a substrate-free film of 5 cation planes cleaved parallel to (111) from a rhombohedral HfO<sub>2</sub> crystal (R3) (indexed on a 5.1 × 5.1 × 5.1 Å cell, at -1.5% biaxial strain, bare, faces named by its polarization as cut) was studied in PBEsol on r2SCAN+rVV10 geometries (remark: not checked against measurements; the film left that phase as it relaxed, and what it became depends on the search), where its slab excess energy over the equally strained bulk, divided by the combined area of both faces equals 0.864 J/m^2, its relative energy (unstrained monoclinic P21/c bulk taken as zero) equals 439.4 meV per cation and its vacuum-level shift on going from the negatively to the positively polarised face equals 0.00 eV.